Simulation summary

Ba2SnAl (R3m), fixed Ba2GaAl cell | r2SCAN meta-GGA (remark: doubtful) | density of electronic states g(E) within roughly 0.2 eV on either side of the Fermi level 0.724 states/eV per atom | ⟨vF⟩ 3.459 10⁵ m/s
orthorhombic iron tetraboride | DFT-LDA | density of electronic states g(E) within roughly 0.2 eV on either side of the Fermi level 0.380 states/eV per atom